DFT results

* aqueous species Ga(C2H8N2)2(H2O)2³⁺, octahedral, singlet, ligand bound by 4 amine N; ligand, in any protonation state: ethylenediamine: ωB97M-V/SMD//B3LYP-D4 with no outer waters HOMO energy level (E_HOMO) -11.325 eV, ε_LUMO (orbital may be diffuse) 0.337 eV, continuum-model energy of solvation -1759.4 kJ/mol, electric dipole moment with respect to the center of mass 3.79 D
* amorphous TiO2 with 4.1 OH per nm², reaction O-[C6H11]* + MoCl5 → O-MoCl4* + [C6H11]Cl at a full inhibitor layer of 3-hexyne (bound by hexyne + H* → C6H11*; 2.7 per nm²), 1.46 nm² cell: optB88-vdW//r2SCAN+rVV10 (remark: not checked against measurements; one patch of a glass that a learned potential made; the separated products may be too high) net reaction energy with reactants and products at infinite separation -0.61 eV
* monoclinic HfO2 (P21/c), H dopant on an O site, H relaxed away from the three-coordinate oxygen site, -1 charge state: PBEsol d(H–O) for the 4th closest O atom among the neighbours of H and of its initial site 2.60 Å
* non-crystalline Ga-Zn oxide of metal composition Ga:Zn = 5:1, O atom (bonded to 2 Ga and 2 Zn; 3.01 Å from the defect) at interstitial H (charge +1; as a hydroxyl; nearest metals Zn at 2.4 Å, Ga at 2.6 Å, Ga at 2.6 Å, Zn at 2.8 Å and Zn at 2.8 Å): r2SCAN (remark: such values missed their lab check; a learned potential made the glass) C_Q(¹⁷O) -2.60 MHz, η_Q 0.32
* β-Si3N4(0001) with 6.0 NH2 and 6.0 NH per nm², Si atom (in Cl2HSi; bonded to H and 2 Cl, and to N of the surface) of the adsorbed product of the step N-H* + SiHCl3 → N-SiHCl2* + HCl, coverage 0.67 per nm²: HSE06 ΔSCF on r2SCAN+rVV10 geometries (remark: not checked against measurements; the product may have lower forms) Si 2p3/2 core-level shift relative to Si bonded to H and 3 Cl in gas-phase SiHCl3 -2.88 eV
* amorphous Al2O3 film with W(110) top and bottom electrodes and 6.2 × 10¹⁴ cm⁻² of extra oxygen, W atom (bonded to 3 O at 2.04 to 2.14 Å and 5 W at 2.65 to 3.12 Å; in the electrode's outer plane) in a stack: PBEsol ΔSCF on r2SCAN geometries (remark: atoms' shifts narrowly missed their lab check; one small model of the interface; the stack has a lower, rebuilt form) XPS binding energy of W 4f7/2 with respect to the Fermi level, calibrated to a single experimental line 31.69 eV, ΔBE (W 4f, vs. electrode-interior mean) 0.54 eV, initial-state W 4f CLS (vs. electrode interior average) 0.64 eV, core-hole screening contribution to the W 4f binding energy shift from the average line position inside the electrode -0.10 eV
* single cobalt atom on the (111) face of rhodium: transition-state theory on RPBE with PBEsol's prefactor (remark: the same calculation in r2SCAN+rVV10 missed its lab check on barriers) single-path hopping rate in the most favourable direction at 25 °C 6.4e+09 s⁻¹, single-path hopping rate in the most favourable direction at 100 °C 2.2e+10 s⁻¹, single-path hopping rate in the most favourable direction at 250 °C 9.1e+10 s⁻¹
* adatom of silicon on the Si-terminated (10-12) facet of VSi2 (C40), non-reconstructed surface, lowest-γ termination: RPBE (remark: the same calculation in r2SCAN missed its lab check on pure metals' adatoms; uses lower magnetic states in which it wasn't relaxed; this ideal face wouldn't be stable in equilibrium) E_m∥, migration barrier in the [010] direction 0.72 eV, migration barrier along [010] relative to the lowest metastable state on the path 0.54 eV
* amorphous SiO2 film surface with an areal OH density of 4.1/nm², WCl5 adsorbed, supercell area of 1.45 nm²: optB88-vdW//r2SCAN+rVV10 (remark: not checked against measurements; one patch of a glass that a learned potential made; the slab has a lower form) molecular ΔE_ads (negative for binding) -1.15 eV
* Cl interstitial in 5:1:3 (In:Ga:Zn) amorphous In-Ga-Zn oxide, at a site where it rests at charge -1 as a chloride ion, with Cl bonded to Zn at 2.24 Å, Zn at 2.62 Å, In at 2.64 Å, Fermi level at the conduction band minimum, against ½Cl2: HSE06 (remark: a learned potential made the glass; not checked against measurements; one site in one model; includes a lasting rearrangement of the glass) defect formation energy, q = -1 -0.62 eV
* hydroxylated (0001) surface of α-Al2O3 at a bridging OH coverage of 15.3 nm⁻², band of the bend of OH bonded to two Al (the 3rd highest in wavenumber of 3 such; 2 modes per cell) at the reacting site before the step O-H* + MoF6 → O-MoF5* + HF, simulation cell of 1.4 nm²: r2SCAN+rVV10 (remark: such values missed their lab check in r2SCAN+rVV10; less sure, as it couples to atoms that were held) intensity-weighted centroid of the harmonic frequencies 763 cm-1, ν̃_harm with H replaced by ²H 610 cm-1
* reaction CH3CH2CH2CH* → CH3CH2CH2C* + H* on Si-terminated ZrSi2(021) (axes c < a < b): optB88-vdW//rev-vdW-DF2 (remark: the same calculation in rev-vdW-DF2 missed its lab check) activation energy from the adsorbed reactant 0.83 eV
* a shorted capacitor of polar (Pca21) Hf0.5Zr0.5O2 (001) between W(110) electrodes, 8 cation planes thick, ordered alloy, bcc W strained to fit the film, single domain, polarization counted from cubic fluorite, with Si in place of all the outermost cations at its top interface: LDA on r2SCAN+rVV10 geometries (remark: not checked against measurements; an interface reacted; such voltages were far off in lab checks, mostly with the wrong sign) V_built-in (top-electrode minus bottom-electrode electron barrier, zero electric displacement) -0.27 V
* surface reaction NH3(ads) + F(ads) → NH2(ads) + HF(ads) on Mo(111): rev-vdW-DF2 length of the breaking N-H bond in the transition state 2.14 Å, H–F distance in the transition state, forming bond 0.98 Å, absolute value of the transition-state imaginary frequency, frozen slab 329 cm-1, net Bader charge of the adsorbate at the transition state -0.62 e, zero-point energy correction to the forward activation energy -0.09 eV
* monoclinic ZrO2, Mg dopant on a Zr site, charge -1, spin 1/2, about C1 symmetry, nucleus: Zr with 7 O at 2.05 to 2.25 Å, 2.25 Å from the atom with the most spin: HSE06 (remark: this charge is never the stable one; the isotropic part lacks core polarization) ⁹¹Zr anisotropic hyperfine coupling constant b (A∥ = a + 2b) 0.56 MHz
* SrZnSb2 (Pnma), r2SCAN-relaxed structure, b < c < a: HSE06 + Boltzmann transport with a constant mean free path (remark: not checked against measurements; without dispersion, so weakly bound layers or chains may lie too far apart; its Fermi surface is small, so slight doping could change this greatly) transverse orbital magnetoresistance Δρ/ρ at Bλ = 100 T nm (averaged over three axes) 6.9 %, transverse orbital magnetoresistance Δρ/ρ at Bλ = 1000 T nm (averaged over three axes) 200 %, three-axis-averaged longitudinal orbital magnetoresistance at Bλ = 100 T·nm 0.57 %, three-axis-averaged longitudinal orbital magnetoresistance at Bλ = 1000 T·nm 6.0 %